clean W(110), S atom (bonded to 2 H, and to 2 W of the surface) of intact adsorbed H2S, coverage 0.88 per nm²; r2SCAN ΔSCF on r2SCAN+rVV10 geometries (remark: its lab check passed, but had no case like this; at best metastable, as a reacted form is lower); core-level S 2p3/2 binding energy (from the Fermi level, calibrated to one measured line): 164.31 eV